DFT results

r2SCAN+rVV10 predicts that monoclinic Na2CeTbSe4 (space group P2/m) has a Ce site magnetic moment without the 4f moments on Tb of 1.01 μB.